Simulation summary

With r²SCAN+rVV10, we obtain for Sr7Bi3O2 [I4/mmm] a mean phonon frequency (Sr) of 108 cm-1, a mean phonon frequency (Bi) of 68 cm-1 and a mean phonon frequency (O) of 285 cm-1.

Calculations on tetragonal FeHfSbO₆ [P4₂nm, tetragonal] with r²SCAN+U yield a mean phonon frequency (Fe) of 241 cm-1, a mean phonon frequency (Hf) of 153 cm-1, a mean phonon frequency (Sb) of 241 cm-1 and a mean phonon frequency (O) of 458 cm-1.

With r²SCAN+U, we obtain for trigonal sodium uranium fluoride Na₂UF₆ [P-3, trigonal] a mean phonon frequency (Na) of 168 cm-1, a mean phonon frequency (U) of 134 cm-1 and a mean phonon frequency (F) of 269 cm-1.

Calculations on monoclinic Cu₃AsSeS₃ [Cm, monoclinic] with DFT (r2SCAN) yield a mean phonon frequency (Cu) of 121 cm-1, a mean phonon frequency (As) of 185 cm-1, a mean phonon frequency (Se) of 151 cm-1 and a mean phonon frequency (S) of 252 cm-1.

With r²SCAN+U, we obtain for rhombohedral cobalt oxide CoO [R-3m, rhombohedral] a mean phonon frequency (Co) of 208 cm-1 and a mean phonon frequency (O) of 384 cm-1.

With r²SCAN+rVV10, we obtain for tetragonal indium tin selenide InSn₂Se₄ [I-42d, tetragonal] a mean phonon frequency (In) of 108 cm-1, a mean phonon frequency (Sn) of 93 cm-1 and a mean phonon frequency (Se) of 116 cm-1.

Calculations on K2V3O8 [P4bm] with r²SCAN+U yield a mean phonon frequency (K) of 102 cm-1, a mean phonon frequency (V) of 392 cm-1 and a mean phonon frequency (O) of 422 cm-1.

With r²SCAN+U, we obtain for La3CoO6 [Cmc21] a mean phonon frequency (La) of 137 cm-1, a mean phonon frequency (Co) of 250 cm-1 and a mean phonon frequency (O) of 356 cm-1.